Computed values

At the DFT (LDA) level, cubic (B1) AlN with 2.08% cation-site Si and 2.08% anion-site C substitution (σ = 0, single SQS configuration, Al47SiCN47) (remark: not checked against measurements) shows a cell parameter a of 4.012 angstrom.

According to DFT (LDA), perovskite SrTiO3 with 2 Ca for Sr and 2 Zr for Ti in 8 formula units (one quasi-random cell, stress-free, space group P1, pseudocubic axes a ≤ b ≤ c) (remark: not checked against measurements) has a lattice parameter along the a axis of 3.879 angstrom, a b-axis lattice constant of 3.882 angstrom, a lattice parameter c of 3.912 angstrom and a V/f.u. of 58.91 Å3.

At the DFT (LDA) level, anatase TiO2 with 2 Ga for Ti and 1 O vacancy in 24 formula units (lowest arrangement found, stress-free, space group Pm, the ideal anatase cell's axes a ≤ b) (remark: not checked against measurements) shows a lattice parameter along the a axis of 3.715 angstrom, a b-axis lattice constant of 3.763 angstrom, a lattice parameter c of 9.582 angstrom, a V/f.u. of 33.49 Å3 and a greatest deviation of any interaxial angle from 90° of 0.3 deg.

At the r2SCAN+rVV10 level, magnesium and silicon co-doped Al0.75Sc0.25N, hexagonal BN-like polymorph with planarity enforced, 4.17% and 4.17% of cation sites respectively (σ = 0, single SQS configuration, Al32Sc12Si2Mg2N48) (remark: not checked against measurements) shows a cell parameter a of 3.398 angstrom and a lattice constant c of 4.245 angstrom.

According to DFT (LDA), B3-type GaN with cation-site occupancies of 16.7% Be and 16.7% Si (σ = 0, single SQS configuration, Ga32Be8Si8N48) (remark: not checked against measurements) has a cell parameter a of 4.319 angstrom.

At the DFT-PBEsol level, polar o-Hf0.5Zr0.5O2 co-doped on the cation sublattice with Sc (12.5%) and Mo (6.25%) (σ = 0, single SQS configuration, Hf13Zr13Sc4Mo2O64) (remark: not checked against measurements) shows a cell parameter a of 5.244 angstrom, a b lattice parameter of 5.019 angstrom and a lattice constant c of 5.046 angstrom.

According to r2SCAN+rVV10, Zr-site co-substituted BaZrO3 perovskite (1 Al + 1 Ta, 8-f.u. cell) (lowest arrangement found, stress-free, space group Pm-3m, pseudocubic axes a ≤ b ≤ c) (remark: not checked against measurements) has a lattice parameter along the a axis of 4.144 angstrom, a b-axis lattice constant of 4.144 angstrom, a lattice parameter c of 4.144 angstrom, a V/f.u. of 71.17 Å3 and an avg. ∠M–X–M (X = anion linking MX₆ octahedra) of 180.0 deg.

According to DFT (LDA), Mg-doped zinc-blende BeO (50% of cations replaced) (σ = 0, single SQS configuration, Be24Mg24O48) (remark: not checked against measurements) has a cell parameter a of 4.140 angstrom.

According to DFT-PBEsol, the 8-formula-unit perovskite BaZrO3 cell containing 1 Zr in place of Ba and 1 vacant Ba site (lowest-energy ordering among those sampled, stress-free, SG Pmm2, pseudocubic lattice parameters ordered a ≤ b ≤ c) (remark: not checked against measurements) has a lattice parameter along the a axis of 4.097 angstrom, a b-axis lattice constant of 4.132 angstrom, a lattice parameter c of 4.163 angstrom, a V/f.u. of 70.49 Å3 and an avg. ∠M–X–M (X = anion linking MX₆ octahedra) of 161.5 deg.

At the DFT (r2SCAN) level, B3-type GaN with cation-site occupancies of 8.33% Be and 8.33% Zr (σ = 0, single SQS configuration, Ga40Be4Zr4N48) (remark: not checked against measurements) shows a cell parameter a of 4.501 angstrom.

According to DFT (LDA), B3 (zinc blende) Al0.67Sc0.33N with 4.17% of the anion sites substituted by As (σ = 0, single SQS configuration, Al32Sc16N46As2) (remark: not checked against measurements) has a cell parameter a of 4.543 angstrom.

At the DFT (r2SCAN) level, wurtzite GaN co-doped with Ca (8.33% of cation sites) and Ti (8.33% of cation sites) ((0001) film, εxx = εyy = 0%, single SQS cell (Ga40Ca4Ti4N48)) (remark: not checked against measurements) shows a cell parameter a of 3.246 angstrom and a lattice constant c of 5.216 angstrom.

According to DFT (LDA), calcium and zirconium co-doped AlN, hexagonal BN-like polymorph with planarity enforced, 8.33% and 8.33% of cation sites respectively (epitaxially strained to the (0001) plane of the wurtzite phase at +3% biaxial strain, single Al40Ca4Zr4N48 SQS) (remark: not checked against measurements) has a cell parameter a of 3.284 angstrom and a lattice constant c of 4.351 angstrom.

At the DFT (r2SCAN) level, polar o-ZrO2 co-doped on the cation sublattice with Sc (12.5%) and Mo (6.25%) (σ = 0, single SQS configuration, Zr26Sc4Mo2O64) (remark: not checked against measurements) shows a cell parameter a of 5.294 angstrom, a b lattice parameter of 5.057 angstrom and a lattice constant c of 5.085 angstrom.

At the r2SCAN+rVV10 level, anatase TiO2 co-doped with 1 Y and 1 P on Ti sites per 16 formula units (zero-stress geometry in Pm, lowest-energy atomic arrangement found, directions of the perfect anatase cell, taking a ≤ b) (remark: not checked against measurements) shows a lattice parameter along the a axis of 3.707 angstrom, a b-axis lattice constant of 3.860 angstrom, a lattice parameter c of 9.778 angstrom, a V/f.u. of 34.98 Å3 and a greatest deviation of any interaxial angle from 90° of 0.2 deg.

At the hybrid DFT (HSE06) level, polar orthorhombic (Pca21) Hf0.5Zr0.5O2 with La on 6.25% of the cation sites and W on 3.12% of the cation sites (stress-free, one quasi-random Zr15Hf14La2WO64 cell) (remark: not checked against measurements) shows a cell parameter a of 5.296 angstrom, a b lattice parameter of 5.088 angstrom and a lattice constant c of 5.111 angstrom.

At the DFT-PBEsol level, layered hexagonal phase of ZnO with yttrium on 12.5% of the cation sites and a compensating cation-vacancy concentration of 6.25% of those sites, constrained to stay flat (σ = 0, single SQS configuration, Zn39Y6O48) (remark: not checked against measurements) shows a cell parameter a of 3.450 angstrom and a lattice constant c of 4.497 angstrom.

At the DFT (LDA) level, Zr-site co-substituted BaZrO3 perovskite (1 Y + 1 Nb, 8-f.u. cell) (lowest-energy configuration found, zero stress, space group P4/m, pseudocubic axes with a ≤ b ≤ c) (remark: not checked against measurements) shows a lattice parameter along the a axis of 4.138 angstrom, a b-axis lattice constant of 4.138 angstrom, a lattice parameter c of 4.175 angstrom, a V/f.u. of 71.48 Å3 and an avg. ∠M–X–M (X = anion linking MX₆ octahedra) of 170.8 deg.

According to DFT (LDA), wurtzite Al0.67Sc0.33N co-doped with Ca (4.17% of cation sites) and Hf (4.17% of cation sites) (σ = 0, single SQS configuration, Al28Sc16Hf2Ca2N48) (remark: not checked against measurements) has a cell parameter a of 3.299 angstrom and a lattice constant c of 4.921 angstrom.

According to DFT (r2SCAN), layered hexagonal (held flat) AlN with Zn on 16.7% of the cation sites and Ge on 16.7% of the cation sites (stress-free, one quasi-random Al32Zn8Ge8N48 cell) (remark: not checked against measurements) has a cell parameter a of 3.306 angstrom and a lattice constant c of 4.316 angstrom.

According to DFT (LDA), rock-salt Al0.75Sc0.25N co-doped with 8.33 at.% Ca and 8.33 at.% Ti (cation basis) (σ = 0, single SQS configuration, Al28Sc12Ti4Ca4N48) (remark: not checked against measurements) has a cell parameter a of 4.226 angstrom.

According to DFT (LDA), rock-salt AlN co-doped with 8.33 at.% Li and 8.33 at.% V (cation basis) (σ = 0, single SQS configuration, Al40Li4V4N48) (remark: not checked against measurements) has a cell parameter a of 4.024 angstrom.

According to DFT-PBEsol, perovskite BaZrO3 with 1 Al for Zr and 1 F for O in 8 formula units (lowest arrangement found, stress-free, space group P4, pseudocubic axes a ≤ b ≤ c) (remark: not checked against measurements; its symmetry isn't settled) has a lattice parameter along the a axis of 4.134 angstrom, a b-axis lattice constant of 4.134 angstrom, a lattice parameter c of 4.179 angstrom, a V/f.u. of 71.41 Å3 and an avg. ∠M–X–M (X = anion linking MX₆ octahedra) of 174.3 deg.

According to DFT (LDA), a (001)-oriented anatase TiO2/SiO2 superlattice (layering 5/1 (cation planes), σ = 0, SG C2, ideal anatase cell axes ordered a ≤ b) (remark: not checked against measurements; functionals give different space groups) has a lattice parameter along the a axis of 3.671 angstrom, a b-axis lattice constant of 3.671 angstrom, a lattice parameter c of 9.518 angstrom, a V/f.u. of 32.07 Å3 and a greatest deviation of any interaxial angle from 90° of 0.6 deg.